{"compound": "hexagonal La2O3", "space_group": "P-3m1", "system": "Si on La's site next to Y on La's site, charge 0, spin 1/2, about Cs symmetry, nucleus: La with 7 O at 2.35 to 2.75 Å, 6.64 Å from the atom with the most spin, mean of 2 alike", "method": "r²SCAN on HSE06 geometries", "remark": "this charge is never the stable one; the isotropic part lacks core polarization", "¹³⁹La Fermi contact hyperfine coupling [MHz]": 12.9, "b(¹³⁹La) (A∥ = a_iso + 2b) [MHz]": -0.23}